Calculations on a Zn atom (bonded to 4 O; 2.78 Å from the defect) at an O vacancy (charge 0; the missing O was bonded to 2 In and 2 Zn; nearest metals In at 1.4 Å, Zn at 1.8 Å, In at 2.4 Å, Zn at 2.8 Å and In at 3.8 Å) in amorphous InGaZnO4 with HSE06 on r²SCAN geometries (remark: such values missed their lab check; a learned potential made the glass) yield a nuclear quadrupole coupling constant C_Q of ⁶⁷Zn of 29.4 MHz.